Computed values

monoclinic LuInSc₂Tl₄Se₈ (C2/m) / DFT-r2SCAN / shortest Se–X distance (X in the first shell): 2.749 Å / maximum first-shell bond length around selenium: 2.809 Å
SnGeSSe (Pm) / r²SCAN+rVV10 / shortest Se–X distance (X in the first shell): 2.563 Å / maximum first-shell bond length around selenium: 3.421 Å
monoclinic ZrSn₂PtSe₈ (P2/m) / HSE06+D3 / shortest Se–X distance (X in the first shell): 2.491 Å / maximum first-shell bond length around selenium: 2.718 Å
monoclinic Sn₂Ge₂SeSTe₂ (Pm) / DFT-HSE06 / shortest Se–X distance (X in the first shell): 2.833 Å / maximum first-shell bond length around selenium: 3.073 Å
monoclinic La₈Pd₂Se₂S₃O (C2/m) / DFT-r2SCAN / shortest Se–X distance (X in the first shell): 3.001 Å / maximum first-shell bond length around selenium: 3.183 Å
monoclinic ordered Hf₀.₂₅Zr₀.₇₅Se₃ (Cm) / HSE06+D3 / shortest Se–X distance (X in the first shell): 2.332 Å / maximum first-shell bond length around selenium: 2.876 Å
monoclinic C₈H₆Se₂ (P2₁/c) / HSE06+D3 / shortest Se–X distance (X in the first shell): 1.850 Å / maximum first-shell bond length around selenium: 1.875 Å
SnGe4Se5 (C2/m) / DFT-r2SCAN / shortest Se–X distance (X in the first shell): 2.708 Å / maximum first-shell bond length around selenium: 2.946 Å
monoclinic Ag₂SnSbSe₄ (P2/m) / DFT-r2SCAN / shortest Se–X distance (X in the first shell): 2.829 Å / maximum first-shell bond length around selenium: 2.890 Å
monoclinic ordered GeSe₀.₅Te₀.₅ (Cm), (001)-plane biaxial strain: -1.5% / DFT-HSE06 (remark: doubtful: two programs disagree under PBEsol) / shortest Se–X distance (X in the first shell): 2.639 Å / maximum first-shell bond length around selenium: 3.146 Å
monoclinic BaSrAg₂Au₂Sn₂Se₈ (P2) / DFT-HSE06 / shortest Se–X distance (X in the first shell): 2.444 Å / maximum first-shell bond length around selenium: 2.562 Å
MgIn2Se2Te2 (C2) / DFT-HSE06 / shortest Se–X distance (X in the first shell): 2.605 Å / maximum first-shell bond length around selenium: 2.624 Å